DFT results

FeAl2Br8 (C2/m) | r²SCAN+U+rVV10 | energy of formation: -1.13 eV per atom
NaBi3O4Br2 (Amm2) | DFT (r2SCAN) | mean Bader basin volume (Na): 9.2 Å³ | mean Bader basin volume (Bi): 20.2 Å³ | mean Bader basin volume (O): 14.0 Å³ | mean Bader basin volume (Br): 35.3 Å³